We ran WC on Cr3In (space group Pm-3n, no. 223) and found that its electronic DOS in a window of about ±0.2 eV centered on the Fermi energy is 0.860 states/eV per atom.

We ran rVV10 on P2TeO8 (space group C2/m) (remark: doubtful: it relaxed to a cell whose proportions differ from the given one's by over 8%) and found that its atomic volume is 15 Å³/atom.

When KLaBr4 (space group P4/mmm) is calculated with GGA-PBEsol, the atomic volume is 33 Å³/atom.

We ran WC on CaTiF6 (space group Fm-3m) (+1% biaxial strain in the (001) plane) (remark: doubtful) and found that its electron effective mass is 4.46 m_e.

We ran M11-L on ordered Ga0.5Al0.5P0.625As0.375 (space group Pmm2, no. 25) (at 8 GPa) and found that its onset energy of strong light absorption (abs. coeff. 10/μm) is 3.301 eV, its reflectivity at 589 nm is 27.39 %, its RI at 589 nm is 3.196, its k at 589 nm is 0.008 and its RI at 193 nm is 1.871.

We ran r²SCAN on Fe2Co3Al (space group P-3m1, no. 164) (remark: doubtful: it includes the strain energy of another functional's geometry) and found that its formation enthalpy is -0.4 eV/atom.

When ordered FeIn0.2Al0.8 (space group P4/mmm, no. 123) is calculated with MACE-MPA-0 (machine-learned potential), the formation enthalpy is -0.2 eV/atom.

We ran HSE06@PBE on HfSn4Se10 (space group P-3m1, no. 164) and found that its calculated minimum direct band gap is 1.608 eV.

We ran r²SCAN on LiS8 (space group Cm, no. 8) (at 4.5 GPa) and found that its atomic volume is 19 Å³/atom.

When ordered Ba0.5Ca0.5TiO3 (space group P4/mmm, no. 123) is calculated with MS2 (remark: doubtful: it includes the strain energy of another functional's geometry), the formation enthalpy is -3.3 eV/atom.

When Ta3Al4 (space group Immm) is calculated with rSCAN (remark: doubtful: it includes the strain energy of another functional's geometry), the formation enthalpy is -0.2 eV/atom.

When LuVNO (space group P4/mmm) (+4.5% biaxial strain in the (001) plane) is calculated with GGA-PBEsol, the maximum local spin moment is 2.048 μB, the total energy per atom referenced to zero strain is 57.24 meV/atom and the avg. in-plane stress (+ = tension) is 16.23 GPa.

When LaLu2TaO7 (space group Cmcm, no. 63) is calculated with r²SCAN, the unit-cell parameter a is 7.480 Å, the b-axis lattice constant is 10.47 Å, the c is 7.533 Å, the ρ is 8.804 g/cc and the average nearest-neighbor distance ⟨d_NN⟩ is 2.086 Å.

When PbSbSe2I (space group C2/m, no. 12) (at 4.5 GPa) is calculated with r²SCAN, the atomic volume is 30 Å³/atom.

When ScRhCoSi2 (space group C2) is calculated with r2SCAN-L, the electronic DOS in a window of about ±0.4 eV centered on the Fermi energy is 0.514 states/eV per atom.

We ran r²SCAN on ScPtCuZn (space group F-43m, no. 216) and found that its formation enthalpy is -0.7 eV/atom.

When silver dicyanamide (AgC2N3) (space group Pnma, no. 62) is calculated with GGA-PBEsol (remark: doubtful), the harmonic average of the effective mass of holes over crystal directions is 1.199 m_e.

We ran HSE on ordered Mg0.25Cd0.25Hg0.5Se (space group Pmm2, no. 25) and found that its atomic volume is 29 Å³/atom.

When Pu2O2Te (space group P-3m1, no. 164) is calculated with r²SCAN (remark: doubtful), the electronic DOS in a window of about ±0.2 eV centered on the Fermi energy is 0.581 states/eV per atom and the spin polarization near the Fermi level is 99.99 %.

When PdZn2Al (space group P63/mmc, no. 194) is calculated with PET-OMat-S (machine-learned potential), the lowest optical phonon frequency at Γ (imaginary shown as negative) is 51.57 cm⁻¹.

We ran HSE on CdZn2Se2Te (space group P3m1, no. 156) (on the lattice of MgZn2Se2Te) and found that its calculated band-gap energy is 0.8 eV.

We ran r²SCAN on MgCd5S6 (space group C222, no. 21) and found that its electron effective mass is 0.18 m_e.

We ran GGA-PBEsol on ordered Ga0.5Al0.5As (space group P-4m2, no. 115) (+3.6% shear strain between [100] and [001]) and found that its lowest optical phonon frequency at Γ (imaginary shown as negative) is 68.97 cm⁻¹.

When A15 V3Sn is calculated with HSE12s, the calculated band-gap energy is 0.0 eV. Experimentally, it has a band gap of 0 eV (A15, a metal, no gap).